Computed values

Crystal; Space group; Case; Functional; Average DOS within approximately ±0.2 eV of the Fermi level [states/eV per atom]
Pd5Zn2Al; I4/mmm; (100) surface, 10.0 Å film; HSE06 hybrid DFT; 0.261